Computed values

tetragonal AuCuKRbCl2Br4 in I-4m2, No. 119 by MACE-MPA-0+D3(BJ) (machine-learned potential) → mixing energy relative to Rb2CuAuCl2Br4 and K2CuAuCl2Br4 in the I4/mmm structure 0.519 meV atom⁻¹
tetragonal Au2Cu2Rb3KCl4Br8 in P-4m2, No. 115 by r²SCAN (remark: doubtful: the cell and its end members may not have kept one structure) → mixing energy relative to Rb2CuAuCl2Br4 and K2CuAuCl2Br4 in the I4/mmm structure 0.051 meV atom⁻¹